Calculated properties

r²SCAN-D4//ωB97X-D3(BJ) gives the gas-phase reaction between HfF4 and GeH3 yielding HfF3 and GeH3F by abstraction (remark: the same calculation in ωB97M-V missed its lab check on transition metals' reaction enthalpies; strong spin-orbit coupling is left out) a ΔHr(T = 298 K) of 134.9 kJ mol⁻¹.

ωB97M-V//ωB97X-D3(BJ) gives the ligand-exchange pathway from In(CH3)3 + SiF4 to In(CH3)2F + SiF3CH3 in the gas phase (remark: not checked against measurements) a ΔHr(T = 298 K) of 8.9 kJ mol⁻¹, a free enthalpy of reaction ΔrG at 100 °C and 1 bar of 6.5 kJ mol⁻¹, a free enthalpy of reaction ΔrG at 200 °C and 1 bar of 5.5 kJ mol⁻¹, a free enthalpy of reaction ΔrG at 300 °C and 1 bar of 4.5 kJ mol⁻¹ and a free enthalpy of reaction ΔrG at 400 °C and 1 bar of 3.4 kJ mol⁻¹.